According to HSE06, the point defect V(Se)^{0} (next to 2 Bi and 1 In) in Bi2 I1 In1 Se4 (C2/m, no. 12) (24-atom cell, from the pure elements) (remark: doubtful: it includes the strain energy of another functional's geometry) has a defect formation energy of 1.81 eV.
At the LDA level, the point defect P(i)^{0} in Ni1 Si1 Zr1 (Pnma, no. 62) (24-atom cell, from the pure elements) (remark: doubtful: it includes the strain energy of another functional's geometry) shows a defect formation energy of 0.39 eV.
At the optB88-vdW level, the (100) face of Au1 Hf1 Ta1 (P4/nmm, no. 129) (10.3 Å film) (remark: doubtful: it includes the strain energy of another functional's geometry) shows a surface energy of 2.30 J/m².
According to r²SCAN+SOC, the point defect Mn(Fe) (4-fold site) in Fe2 P2 U1 (P4/nmm, no. 129) (12.5% Mn) (remark: doubtful) has a net spin moment of the cell of 0.921 μB, a largest spin moment on one atom of 0.876 μB and a largest orbital moment on one atom, in size of 0.501 μB.